Calculated properties

Ba$_3$Nb$_2$O$_5$S$_2$ in #139 by r2SCAN -> bulk elastic modulus 101 GPa
high-temperature tetragonal lanthanum cuprate by r2SCAN -> bulk elastic modulus 161 GPa; vs experimental value: La2CuO4 (orthorhombic, Cmce): bulk modulus 135 GPa (powder, neutron diffraction)
Sr$_2$MgPt$_4$Al$_3$ in #115 by r2SCAN -> bulk elastic modulus 97 GPa
Zr$_3$C$_2$S in #194 by r2SCAN -> bulk elastic modulus 187 GPa